Within RPBE//rev-vdW-DF2, the reaction Ru(cod)(CO)2* → Ru(cod)(CO)* + CO* on Ru(0001) (cod: 1,5-cyclooctadiene) is found to have an activation energy from the adsorbed reactant of 0.23 eV. the reaction cyclo[CH(SiH)CHCHCHCH]* → cyclo[CH(Si)CHCHCHCH]* + H* on Si-terminated TiSi(210) (axes b < c < a) was studied in r²SCAN+rVV10//rev-vdW-DF2 (remark: the same calculation in rev-vdW-DF2 missed its lab check), where its activation energy from the adsorbed reactant equals 0.63 eV. Within optB88-vdW//rev-vdW-DF2, H atom transfer from adsorbed NH2 to the Si-terminated CoSi2(111) surface, leaving NH* (remark: the same calculation in rev-vdW-DF2 missed its lab check) is found to have an activation energy from the adsorbed reactant of 1.51 eV. F atom transfer from adsorbed SiH2F2 to the Si-terminated NbSi2(10-12) surface, leaving SiH2F* was studied in RPBE//rev-vdW-DF2, where its activation energy from the adsorbed reactant equals 0.55 eV and its transition-state energy referenced to the vapour-phase reactant equals 0.39 eV. Within r²SCAN+rVV10//rev-vdW-DF2, the reaction SiH3SiHSiH3* → SiH3SiH* + SiH3* on Mo/Si-terminated tetragonal MoSi2(110) (remark: the same calculation in rev-vdW-DF2 missed its lab check; an adsorbate has partly split) is found to have an activation energy from the adsorbed reactant of 0.47 eV. Within optB88-vdW//rev-vdW-DF2, the reaction CH2CHCH2* → CH2CCH2* + H* on Mo(321) (remark: the same calculation in rev-vdW-DF2 missed its lab check) is found to have an activation energy from the adsorbed reactant of 1.03 eV. Within optB88-vdW//rev-vdW-DF2, the reaction Rh(C2H4)2(Cp)* → Rh(cyclo[CCHCHCHCH])(C2H4)2* + H* on Rh(211) (remark: the same calculation in rev-vdW-DF2 missed its lab check; the barrier may be far too high, as the path may not begin at the reactant's lowest pose; only an estimate, as no saddle converged) is found to have an activation energy from the adsorbed reactant of 0.55 eV and a transition-state energy referenced to the vapour-phase reactant of -2.35 eV. the loss of one H atom from adsorbed CCHCH2CHCCHCH2CO to the Ir(111) surface, leaving CCHCH2CHCCCH2CO* and H* was studied in RPBE//rev-vdW-DF2, where its activation energy from the adsorbed reactant equals 0.52 eV.